DFT (PBEsol) predicts that a neutral bromine-site vacancy (VBr) in Ca3SbBr3 (Pm-3m) (28 atoms/cell) has an average outward displacement of the defect's nearest neighbors of 0.028 Å and a displacement d_max of the most displaced host atom of 0.028 Å. DFT (PBEsol) gives MgHfNiZn (110) (F-43m) (thickness t = 8.9 Å) a calculated band gap of 0.0 eV. rVV10 gives AgSeO3 (P21/m) a heat of formation of -0.5 eV atom⁻¹. DFT (PBEsol) predicts that Ga substituting for In in Sc2InAlC (P4/mmm) (1 in 6) has a density of states N(E) averaged over approximately EF ± 0.4 eV of 0.280 states/eV per atom. optB88-vdW gives a neutral antimony-site vacancy (VSb) (4-fold site) in Sr2LaRh4Sb3 (P-4m2) (30 atoms/cell) a density of states N(E) averaged over approximately EF ± 0.4 eV of 0.697 states/eV per atom. DFT-LDA gives Cu2GeSTe2 (Cm) a density of states N(E) averaged over approximately EF ± 0.4 eV of 0.330 states/eV per atom. MACE-MPA-0 (machine-learned potential) predicts that Sc2SbBi (Pbcm) has a heat of formation of -0.8 eV atom⁻¹. DFT (PBEsol) predicts that quaternary Heusler CrFeCoGe (F-43m) has a heat of formation of -0.1 eV atom⁻¹. DFT-LDA predicts that a two-dimensional (2D) nanosheet of ScTaS4 (P2/m) (2 layers thick) has an electron affinity of 6.2 eV. HISS predicts that NiRhF6 (11-20) (P312) (thickness t = 9.5 Å) has a highest spin magnetic moment among all atomic sites of 1.797 Bohr magnetons. DFT (PBEsol) gives Mg substituting for Ag in Pt6AgSn (P4/mmm) (1 in 4) a density of states N(E) averaged over approximately EF ± 0.4 eV of 0.808 states/eV per atom. DFT (PBEsol) gives ScZr2InN (P4/mmm) a density of states N(E) averaged over approximately EF ± 0.4 eV of 0.642 states/eV per atom.